| compound | space group | case | functional | remark | result |
|---|---|---|---|---|---|
| Ga6P5As (10-10) surface | P31m | d_slab = 5.8 Å | SOGGA | - | ionization potential 5.54 eV |
| Zn2Ir4TiHf | P4/mmm | - | vdW-DF-cx | doubtful | density of states within about 0.4 eV of the Fermi level 0.211 states/eV per atom |
| Pt3Co (11-20) surface | R-3m | d_slab = 5.4 Å | HSE12s | - | computed band gap 0.00 eV |
| lacunar spinel V4GeSe8 | F-43m | (001) surface, 15.1 Å film | HISS | - | largest spin moment on one atom 2.090 μB |
| NiPt2Co5 | R3m | Cu at the Co position (Cu_Co) (site 3 of 5), 20% Cu doping | r²SCAN | - | lattice constant a 2.606 Å; lattice constant c 50.49 Å; mean distance from the doped site to its 12 nearest neighbours 2.576 Å; change in volume per atom 0.895 % |
| LaPdGa | P-62m | - | HSE06 | doubtful: it includes the strain energy of another functional's geometry | formation energy -0.97 eV/atom |
| Cd3Se2Te (010) surface | Imm2 | d_slab = 19.8 Å | PET-OMat-S (machine-learned potential) | - | surface energy 0.27 J/m2 |
| Ga3V2NbF18 | P-1 | - | r²SCAN | doubtful: it includes the strain energy of another functional's geometry | formation energy -2.74 eV/atom |
| In3BiS6 (010) surface | P2_1/m | d_slab = 5.8 Å | LDA | doubtful: it includes the strain energy of another functional's geometry | surface energy 0.74 J/m2 |
| BiNiSe | - | slab cut parallel to the (001) plane, roughly 9 angstroms thick | BEEF-vdW | - | work function 4.44 eV |
| GaInPAs | R3m | neutral As-site vacancy (V_As) (site 2 of 4), 48-atom supercell | r²SCAN | doubtful: the moment doesn't fit the electron count, so bands are partly filled on this k-mesh | net spin moment of the cell 0.750 μB; largest spin moment on one atom 0.072 μB |
| Rh6TiHf3Y2 | I4mm | - | r²SCAN | - | volume 17.8 Å³/atom |
| Ag2TeS (100) surface | Cmc2_1 | d_slab = 6.7 Å | HSE06 | doubtful: it includes the strain energy of another functional's geometry | surface energy 0.17 J/m2 |
| BiCuBa (11-20) surface | P-6m2 | d_slab = 9.3 Å | HISS | - | ionization potential 3.53 eV |
| CuZr2Hf | P4/mmm | vanadium at the Hf position, substitution level 1/8 | GGA-PBEsol | - | density of states within about 0.4 eV of the Fermi level 0.925 states/eV per atom |
| CdMg7Si4 | P-43m | - | PET-OMAD-S (machine-learned potential) | - | formation energy -0.12 eV/atom |
| HfSn2S6 | P-31m | sheet, 1 layer | HSE06+D3 | - | computed smallest direct gap 2.130 eV |
| CoRh4 (11-20) surface | R-3m | d_slab = 5.3 Å | GGA-PBEsol | - | work function 4.80 eV |
| Sn3S5Se | P31m | freestanding sheet, 1-layer | r2SCAN+D3(BJ)-ATM+SOC | - | computed smallest direct gap 2.080 eV |
| FeCo3Ga2 | P4/mmm | (101) surface, 8.1 Å film | GGA-PBEsol | - | work function 4.33 eV |
| Ba3LaO4 | C2/m | (010) surface, 9.4 Å film | HSE06 | doubtful: it includes the strain energy of another functional's geometry | surface energy 0.73 J/m2 |
| Al3Cu2NiY3 (10-10) surface | P-62m | d_slab = 6.0 Å | LDA | - | work function 2.55 eV |
| Y2Ba3O6 (101) surface | I4/mmm | d_slab = 8.5 Å | LDA | - | computed band gap 3.08 eV |
| ScYCSe (11-20) surface | R3m | d_slab = 7.1 Å | HSE06 | - | ionization potential 4.27 eV |